Within DFT-r2SCAN, Ga3Ge2 (R-3m) is found to have an energy of formation of 0.05 eV per atom. SnHfMg2N4 (I-4) was studied in r2SCAN+rVV10, where its volume equals 13.9 Å³ per atom. Within DFT-r2SCAN, a (10-1)-oriented surface of Be3RuCo2 (C2/m) is found to have a surface energy of 2.63 J/m². WOSe (P21/m) was studied in r2SCAN+rVV10, where its net moment equals 0.00 μB per atom.